{"compound": "monoclinic SrBi2O4", "space_group": "#12", "method": "rVV10", "lowest optical phonon frequency at Γ (imaginary shown as negative) [cm^-1]": 36.95}
{"compound": "rhombohedral Sc2OSeF2", "space_group": "#166", "method": "SevenNet-l3i5 (machine-learned potential)", "lowest optical phonon frequency at Γ (imaginary shown as negative) [cm^-1]": 58.35}
{"compound": "MoNiSi2", "space_group": "P4/nmm", "method": "HSE06", "lowest optical phonon frequency at Γ (imaginary shown as negative) [cm^-1]": 147.8}
{"compound": "Cd3ZnO4", "space_group": "P-43m", "method": "r²SCAN", "lowest optical phonon frequency at Γ (imaginary shown as negative) [cm^-1]": 74.99}
{"compound": "rhombohedral Ti3Te5Se", "space_group": "#146", "method": "r2SCAN+rVV10", "lowest optical phonon frequency at Γ (imaginary shown as negative) [cm^-1]": 88.59}
{"compound": "Ba2Au3Ge", "space_group": "Pmm2", "method": "PET-MAD-S 1.6 (machine-learned potential)", "lowest optical phonon frequency at Γ (imaginary shown as negative) [cm^-1]": 45.34}
{"compound": "cubic MgHfIrGa", "space_group": "#216", "method": "PBEsol+D3(BJ)-ATM", "lowest optical phonon frequency at Γ (imaginary shown as negative) [cm^-1]": 147.1, "double refraction (ne − no)": 0.000}
{"compound": "tetragonal OsSi2", "space_group": "#123", "method": "SevenNet-l3i5 (machine-learned potential)", "lowest optical phonon frequency at Γ (imaginary shown as negative) [cm^-1]": 180.0}
{"compound": "cubic Pd7Cd", "space_group": "#225", "system": "+1.2% [110] uniaxial strain", "method": "MACE-MPA-0 (machine-learned potential)", "lowest optical phonon frequency at Γ (imaginary shown as negative) [cm^-1]": 82.93}
{"compound": "orthorhombic Cu2CdSnS2Te2", "space_group": "#42", "method": "PET-OMat-S (machine-learned potential)", "lowest optical phonon frequency at Γ (imaginary shown as negative) [cm^-1]": 45.23, "orientation-averaged phonon thermal conductivity at 300 K [W/(m K)]": 2.802, "average lattice thermal conductivity of the isotopically pure crystal at 300 K [W/(m K)]": 2.837}
{"compound": "tetragonal AgCu2PS4", "space_group": "#121", "method": "PBEsol", "lowest optical phonon frequency at Γ (imaginary shown as negative) [cm^-1]": 34.44}
{"compound": "rhombohedral PbSc2RuO6", "space_group": "#146", "system": "+2% biaxial strain parallel to (0001), zero out-of-plane strain", "method": "PBEsol", "lowest optical phonon frequency at Γ (imaginary shown as negative) [cm^-1]": 58.66}
{"compound": "triclinic B6N2P2SbAs", "space_group": "#1", "method": "PBEsol", "lowest optical phonon frequency at Γ (imaginary shown as negative) [cm^-1]": 155.1}
{"compound": "orthorhombic VSe2", "space_group": "#61", "method": "r²SCAN", "lowest optical phonon frequency at Γ (imaginary shown as negative) [cm^-1]": 51.17}
{"compound": "hexagonal ZrCdCu", "space_group": "#187", "method": "MACE-MPA-0 (machine-learned potential)", "lowest optical phonon frequency at Γ (imaginary shown as negative) [cm^-1]": 49.85}
{"compound": "Mg2ZnI6", "space_group": "C2/m", "method": "r2SCAN+D3(BJ)", "lowest optical phonon frequency at Γ (imaginary shown as negative) [cm^-1]": 41.95}
{"compound": "trigonal BaLaPd2P2", "space_group": "#164", "system": "at a pressure of 6 GPa", "method": "r²SCAN", "lowest optical phonon frequency at Γ (imaginary shown as negative) [cm^-1]": 78.85}
{"compound": "tetragonal Sc2ZrIn", "space_group": "#123", "system": "+2% (001) biaxial strain", "method": "r²SCAN", "lowest optical phonon frequency at Γ (imaginary shown as negative) [cm^-1]": 112.2}
{"compound": "B1 BaO", "system": "+1% biaxial strain parallel to (001), zero out-of-plane strain", "method": "PBEsol", "remark": "doubtful: two programs disagree under PBEsol", "lowest optical phonon frequency at Γ (imaginary shown as negative) [cm^-1]": 67.52}
{"compound": "tetragonal Cu2Te", "space_group": "#96", "method": "r²SCAN", "lowest optical phonon frequency at Γ (imaginary shown as negative) [cm^-1]": -38.50}
{"compound": "CdNiSnSe4", "space_group": "I-4", "system": "on the lattice of CdZnSnSe4", "method": "r²SCAN", "remark": "doubtful: the run may have ended in a false, metastable or unconverged electronic or spin state", "lowest optical phonon frequency at Γ (imaginary shown as negative) [cm^-1]": -635.3}
{"compound": "tetragonal Rb2ZnBr4", "space_group": "#139", "method": "AM05", "lowest optical phonon frequency at Γ (imaginary shown as negative) [cm^-1]": 36.95}
{"compound": "Ca2SnGeSe4", "space_group": "P2/m", "system": "-1.5% biaxial strain in the (001) plane", "method": "MACE-MPA-0 (machine-learned potential)", "lowest optical phonon frequency at Γ (imaginary shown as negative) [cm^-1]": -40.58}
{"compound": "trigonal In6As5Sb", "space_group": "#156", "method": "PBEsol", "lowest optical phonon frequency at Γ (imaginary shown as negative) [cm^-1]": 24.53, "orientation-averaged phonon thermal conductivity at 300 K [W/(m K)]": 10.01, "300 K lattice thermal conductivity (LTC) transverse to the c axis [W/(m K)]": 10.85, "average lattice thermal conductivity of the isotopically pure crystal at 300 K [W/(m K)]": 10.02}
{"compound": "tetragonal Ti2PtSi2", "space_group": "#127", "method": "PBEsol", "lowest optical phonon frequency at Γ (imaginary shown as negative) [cm^-1]": 83.45}
{"compound": "β-MoB", "system": "+1% biaxial strain parallel to (010), zero out-of-plane strain", "method": "r²SCAN", "lowest optical phonon frequency at Γ (imaginary shown as negative) [cm^-1]": 192.6}
{"compound": "trigonal Si3C", "space_group": "#164", "method": "vdW-DF2", "lowest optical phonon frequency at Γ (imaginary shown as negative) [cm^-1]": 100.3}
{"compound": "rhombohedral Y2Ir3Zn", "space_group": "#166", "method": "PBEsol", "lowest optical phonon frequency at Γ (imaginary shown as negative) [cm^-1]": 50.84, "e-ph resistivity at 300 K (I ∥ ab) [micro-ohm cm]": 64.46, "ρc (phonon-limited, 300 K) [micro-ohm cm]": 42.88, "EPC constant λ": 0.649, "mean free path of electrons at 300 K [nm]": 2.902}
{"compound": "tetragonal ScHfAu4", "space_group": "#123", "method": "HSE06", "lowest optical phonon frequency at Γ (imaginary shown as negative) [cm^-1]": 65.07}
{"compound": "Al3Ni2", "space_group": "Immm", "system": "+2% biaxial strain in the (100) plane", "method": "r²SCAN", "lowest optical phonon frequency at Γ (imaginary shown as negative) [cm^-1]": 81.30}
{"compound": "stannite Cu2CdSiTe4", "system": "+0.5% (001) biaxial strain", "method": "r²SCAN", "lowest optical phonon frequency at Γ (imaginary shown as negative) [cm^-1]": 44.78}
{"compound": "tetragonal ordered Cd0.25Zn0.75Te", "space_group": "#115", "method": "HSE12+SOC", "lowest optical phonon frequency at Γ (imaginary shown as negative) [cm^-1]": 40.19}